Computed values

Y<sub>2</sub>Sc<sub>3</sub>N<sub>5</sub> (I4/mmm) / PBEsol / mass per unit volume 5.081 g/cm^3 / average nearest-neighbor distance 2.234 Å / a-axis length 3.292 Å / unit-cell parameter c 23.08 Å / average distance from the Y site to its 6 nearest neighbors 2.365 Å
Co<sub>2</sub>PdPtSi<sub>4</sub> (Pm) / PBE / mass per unit volume 8.181 g/cm^3 / average nearest-neighbor distance 2.335 Å / a-axis length 5.343 Å / lattice constant b 3.383 Å / unit-cell parameter c 5.972 Å / angle between the a and c axes of the conventional cell 90.05 degrees